{"compound": "EtCp-covered Ni(111)", "system": "periodic surface cell of 1.32 square nanometres", "method": "optB88-vdW//rev-vdW-DF2", "remark": "not checked against measurements; a forced packing, past saturation", "mean reaction energy per adsorbate for forming the adlayer from CH4(g) and H2(g), at 3.8 nm⁻² [eV]": 6.13}
{"compound": "an adlayer of Cp on Al/Ni-terminated NiAl(110)", "system": "1.64 nm² cell", "method": "rev-vdW-DF2", "remark": "not checked against measurements", "mean reaction energy per adsorbate for forming the adlayer from CH4(g) and H2(g), at 5.5 nm⁻² [eV]": 6.39}